Calculated properties

formula, case, functional, remark, thermodynamic energy threshold E_thr at 0 K [eV]
"dissociative (e,2e) reaction of gas-phase MgCl(NH2) leading to neutral Mg(NH2) and the Cl⁺ ion", -, CCSD(T)//ωB97X-D3(BJ), not checked against measurements, 17.76
gas-phase dissociative ionization e⁻ + InCpMe2 → InCpMe + CH3⁺ + 2 e⁻, -, PBE0-D3(BJ)//ωB97X-D3(BJ), not checked against measurements, 12.42
SnCl2⁺ + OH⁻ channel in the electron-impact ion-pair dissociation of gas-phase SnCl2(OH), -, r2SCAN-D4//ωB97X-D3(BJ), not checked against measurements, 10.15
electron-impact ion-pair formation from gas-phase Ga(SiH3) giving Ga⁺ + SiH3⁻, -, ωB97M-V//ωB97X-D3(BJ), not checked against measurements, 6.73
gas-phase dissociative electron attachment e⁻ + 4-ClC6H4NH2 → C6H6N (SMILES Nc1cc[c]cc1) + Cl⁻, parent molecule: 4-chloroaniline, ωB97M-V//ωB97X-D3(BJ), not checked against measurements, 0.67
gas-phase dissociative electron attachment e⁻ + GaMe2(NH3) → GaMe2⁻ + NH3, -, ωB97M-V//ωB97X-D3(BJ), not checked against measurements, -0.45
the gas-phase dissociative electron attachment e⁻ + AlH(OH)2 → AlH(OH)⁻ + OH, -, CCSD(T)//ωB97X-D3(BJ), not checked against measurements, 4.48
"dissociative (e,2e) reaction of gas-phase CO(OH)2 leading to neutral C(OH)2 and the O⁺ ion", parent molecule: carbonic acid, PBE0-D3(BJ)//ωB97X-D3(BJ), -, 20.64
"dissociative (e,2e) reaction of gas-phase CBrI3 leading to neutral CBrI2 and the I⁺ ion", -, ωB97M-V//ωB97X-D3(BJ), -, 11.89
"process e⁻ + MoBr2(CO)3 → MoBr2(CO)2⁻ + CO (DEA, gas phase)", -, ωB97M-V//ωB97X-D3(BJ), not checked against measurements; a ground state's spin is unsure, -2.03
the gas-phase dissociative ionization e⁻ + MoEtCl3 → MoEtCl2 + Cl⁺ + 2 e⁻, -, CCSD(T)//ωB97X-D3(BJ), not checked against measurements, 16.64
gas-phase ion-pair formation e⁻ + SnMe3Br → SnMe3⁺ + Br⁻ + e⁻, -, PBE0-D3(BJ)//ωB97X-D3(BJ), not checked against measurements, 6.73
SiFI⁺ + H + 2e⁻ channel in electron ionization of gaseous SiHFI, -, PBE0-D3(BJ)//ωB97X-D3(BJ), not checked against measurements, 11.33
the gas-phase dissociative ionization e⁻ + BH3(AsH3) → BH3 + AsH3⁺ + 2 e⁻, -, r2SCAN-D4//ωB97X-D3(BJ), not checked against measurements, 10.48
"dissociative (e,2e) reaction of gas-phase Mo(SiH3)F5 leading to neutral Mo(SiH3)F4 and the F⁺ ion", -, r2SCAN-D4//ωB97X-D3(BJ), not checked against measurements, 21.38
"dissociative (e,2e) reaction of gas-phase InCl2I leading to neutral InClI and the Cl⁺ ion", -, ωB97M-V//ωB97X-D3(BJ), not checked against measurements, 16.65
Br atom elimination from CH2FBr upon gas-phase electron capture to leave the CH2F⁻ anion, -, B2GP-PLYP-D3(BJ)//ωB97X-D3(BJ), not checked against measurements, 2.74
CBr2⁺ + Br + 2e⁻ channel in electron ionization of gaseous CBr3, -, r2SCAN-D4//ωB97X-D3(BJ), not checked against measurements, 11.05
electron-induced ion-pair dissociation of gaseous HfF(NH3) into NH3⁺ and HfF⁻, -, r2SCAN-D4//ωB97X-D3(BJ), not checked against measurements, 10.63
the gas-phase dissociative ionization e⁻ + SiHMe → SiH + CH3⁺ + 2 e⁻, -, ωB97M-V//ωB97X-D3(BJ), not checked against measurements, 12.93
"process e⁻ + (SiCl3)2O → SiCl3O + SiCl3⁻ (dissociative attachment, gas phase)", parent molecule: hexachlorodisiloxane, r2SCAN-D4//ωB97X-D3(BJ), not checked against measurements, 2.86
"process e⁻ + MoCl5(NCO) → MoCl5 + NCO⁻ (dissociative attachment, gas phase)", -, PBE0-D3(BJ)//ωB97X-D3(BJ), not checked against measurements, -1.75
dissociative ionization of gaseous RuF(OH) by electron impact to give RuF + OH⁺ + 2 e⁻, -, r2SCAN-D4//ωB97X-D3(BJ), not checked against measurements, 17.27
gas-phase dissociative ionization e⁻ + SeH(OiPr) → Se(OiPr)⁺ + H + 2 e⁻, -, PBE0-D3(BJ)//ωB97X-D3(BJ), not checked against measurements, 11.17